Computed values

polar orthorhombic (space group No. 29) ZrO₂ co-substituted with Y (6.25% of cation sites) and Ti (3.12% of cation sites) plus compensating O-site vacancies (1.56% of O sites), stress-free, one quasi-random Zr29Y2TiO63 cell, single domain, axis 1 the long one and 3 along the polarization as counted from fluorite by LDA (remark: not checked against measurements) → elastic stiffness C11 379 GPa, elastic stiffness C22 383 GPa, elastic stiffness C33 378 GPa, elastic stiffness C23 136 GPa, elastic stiffness C13 131 GPa, elastic stiffness C12 161 GPa
polar orthorhombic (Pca21) ZrO2 with N on 6.25% of the anion sites and compensating vacancies on 3.12% of the O sites, stress-free, Zr32O58N4 cell, single domain, axis 1 the long one and 3 along the polarization as counted from fluorite by LDA (remark: not checked against measurements; the polar phase is strongly distorted; a more distorted form of the stress-free polar phase is lower) → elastic stiffness C11 374 GPa, elastic stiffness C22 428 GPa, elastic stiffness C33 418 GPa, elastic stiffness C23 149 GPa, elastic stiffness C13 126 GPa, elastic stiffness C12 155 GPa
wurtzite AlN with 8.33% Ca and 8.33% Ti on the cation sublattice, (0001) film at -3% biaxial strain, one quasi-random Al40Ca4Ti4N48 cell, single domain by r2SCAN+rVV10 (remark: not checked against measurements) → elastic stiffness C11 378 GPa, elastic stiffness C12 174 GPa, elastic stiffness C13 125 GPa, elastic stiffness C33 372 GPa, elastic stiffness C44 86 GPa
Si-substituted wurtzite AlN (cation-site fraction 6.25%) with compensating cation vacancies (cation-site fraction 2.08%), (0001) film at -2% biaxial strain, one quasi-random Al44Si3N48 cell, single domain by PBEsol (remark: not checked against measurements) → elastic stiffness C11 402 GPa, elastic stiffness C12 160 GPa, elastic stiffness C13 106 GPa, elastic stiffness C33 399 GPa, elastic stiffness C44 99 GPa
wurtzite AlN with Mg on 8.33% of the cation sites and Ti on 8.33% of the cation sites, (0001) film at -2% biaxial strain, one quasi-random Al40Mg4Ti4N48 cell, single domain by LDA (remark: not checked against measurements) → elastic stiffness C11 388 GPa, elastic stiffness C12 171 GPa, elastic stiffness C13 125 GPa, elastic stiffness C33 356 GPa, elastic stiffness C44 96 GPa
wurtzite Al₀.₆₇Sc₀.₃₃N with 2.08% Ti on the cation sublattice and 2.08% C on the anion sublattice, stress-free, one quasi-random Al31Sc16TiCN47 cell, single domain by PBEsol (remark: not checked against measurements) → elastic stiffness C11 295 GPa, elastic stiffness C12 151 GPa, elastic stiffness C13 133 GPa, elastic stiffness C33 177 GPa, elastic stiffness C44 99 GPa
wurtzite Al₀.₇₅Sc₀.₂₅N with 2.08% Mg and 2.08% Si on the cation sublattice, stress-free, one quasi-random Al34Sc12SiMgN48 cell, single domain by LDA (remark: not checked against measurements) → elastic stiffness C11 324 GPa, elastic stiffness C12 153 GPa, elastic stiffness C13 135 GPa, elastic stiffness C33 234 GPa, elastic stiffness C44 101 GPa
wurtzite GaN alloyed with Gd at 8.33% of the cation sites, (0001) film at -1% biaxial strain, one quasi-random Ga44Gd4N48 cell, single domain by LDA (remark: not checked against measurements) → elastic stiffness C11 334 GPa, elastic stiffness C12 150 GPa, elastic stiffness C13 118 GPa, elastic stiffness C33 355 GPa, elastic stiffness C44 81 GPa
polar orthorhombic (Pca21) ZrO2 with Sr on 9.38% of the cation sites and compensating vacancies on 4.69% of the O sites, stress-free, one quasi-random Zr29Sr3O61 cell, single domain, axis 1 the long one and 3 along the polarization as counted from fluorite by r²SCAN (remark: not checked against measurements) → elastic stiffness C11 283 GPa, elastic stiffness C22 327 GPa, elastic stiffness C33 338 GPa, elastic stiffness C23 119 GPa, elastic stiffness C13 105 GPa, elastic stiffness C12 119 GPa
polar orthorhombic (Pca21) ZrO2 with Pb on 3.12% of the cation sites and compensating vacancies on 1.56% of the O sites, stress-free, one quasi-random Zr31PbO63 cell, single domain, axis 1 the long one and 3 along the polarization as counted from fluorite by PBEsol (remark: not checked against measurements) → elastic stiffness C11 346 GPa, elastic stiffness C22 345 GPa, elastic stiffness C33 343 GPa, elastic stiffness C23 115 GPa, elastic stiffness C13 104 GPa, elastic stiffness C12 133 GPa
Ti-doped polar orthorhombic Hf₀.₅Zr₀.₅O₂ (Pca2₁) with Ti on 9.38% of cation sites, stress-free, one quasi-random Zr15Hf14Ti3O64 cell, single domain, axis 1 the long one and 3 along the polarization as counted from fluorite by LDA (remark: not checked against measurements) → elastic stiffness C11 355 GPa, elastic stiffness C22 391 GPa, elastic stiffness C33 372 GPa, elastic stiffness C23 122 GPa, elastic stiffness C13 98 GPa, elastic stiffness C12 137 GPa
wurtzite GaN alloyed with Sc at 41.7% of the cation sites, (0001) film at -1% biaxial strain, one quasi-random Ga28Sc20N48 cell, single domain by PBEsol (remark: not checked against measurements) → elastic stiffness C11 269 GPa, elastic stiffness C12 142 GPa, elastic stiffness C13 127 GPa, elastic stiffness C33 218 GPa, elastic stiffness C44 66 GPa
Sc-doped polar orthorhombic ZrO₂ (Pca2₁) with Sc on 6.25% of cation sites and charge-compensating vacancies on 1.56% of O sites, (111) film at +3% biaxial strain, one quasi-random Zr30Sc2O63 cell, single domain, axis 1 the long one and 3 along the polarization as counted from fluorite by PBEsol (remark: not checked against measurements; the polar phase is strongly distorted) → elastic stiffness C11 220 GPa, elastic stiffness C22 332 GPa, elastic stiffness C33 347 GPa, elastic stiffness C23 96 GPa, elastic stiffness C13 53 GPa, elastic stiffness C12 68 GPa
wurtzite GaN with Zn on 18.8% of the cation sites and compensating vacancies on 6.25% of the N sites, stress-free, one quasi-random Ga39Zn9N45 cell, single domain by LDA (remark: not checked against measurements; the gap is narrow, which makes responses unsure) → elastic stiffness C11 292 GPa, elastic stiffness C12 118 GPa, elastic stiffness C13 93 GPa, elastic stiffness C33 321 GPa, elastic stiffness C44 73 GPa
wurtzite GaN alloyed with Lu at 8.33% of the cation sites, (0001) film at -2% biaxial strain, one quasi-random Ga44Lu4N48 cell, single domain by r2SCAN+rVV10 (remark: not checked against measurements) → elastic stiffness C11 358 GPa, elastic stiffness C12 162 GPa, elastic stiffness C13 119 GPa, elastic stiffness C33 385 GPa, elastic stiffness C44 82 GPa
wurtzite GaN with 8.33% Mg and 8.33% Zr on the cation sublattice, (0001) film at -2% biaxial strain, one quasi-random Ga40Mg4Zr4N48 cell, single domain by LDA (remark: not checked against measurements) → elastic stiffness C11 346 GPa, elastic stiffness C12 164 GPa, elastic stiffness C13 120 GPa, elastic stiffness C33 364 GPa, elastic stiffness C44 76 GPa